Calculated properties

formula	space group	case	method	calculated band gap [eV]	observed
α-vanadium pentoxide	-	-	r2SCANh	2.8	band gap 2.3 eV
alpha-cristobalite SiO2	P43212	-	r2SCAN	6.3	SiO2 (phase not stated): band gap 9.0 eV (300 K)
HZO	P$\bar{4}$m2, tetragonal	-	PBE0@PBE	7.0	-
GaK$_2$BO$_4$	F$\bar{4}$3m, cubic	-	HSE06	5.2	-
tin platinum sulfide SnPtS$_4$	C2/m, monoclinic	-1.5% biaxial strain in the (001) plane	HSE06@PBE	1.2	-
LiSbZr$_2$O$_6$	C2/m, monoclinic	-	PBE	2.4	-
scandium nitride	F$\bar{4}$3m, cubic	on the lattice of InN	B3LYP	4.0	unstrained ScN (Fm-3m): band gap 0.9 eV
GeSi$_3$	Pmm2, orthorhombic	-	HSE06	1.0	-